First-principles data

LAK on r²SCAN geometries run on cerium-doped cubic SrTiO3 (space group Pm-3m), 6.25% Ti-site substitution, 1.0×10²¹ cm⁻³, without spin-orbit coupling, periodic arrangement of neutral dopant atoms, undoped bulk r2SCAN cell dimensions (remark: not checked against measurements; forms that distort the whole host were lower) finished: mean energy of the Ce f level in the conduction band (above the valence band edge) = 3.62 eV, bottom of the Ce f level in the conduction band (above the valence band edge) = 3.03 eV, top of the Ce f level in the conduction band (above the valence band edge) = 4.15 eV, filling of the Ce f level in the conduction band = 0.0 %, share on Ce of the Ce f level in the conduction band = 59 %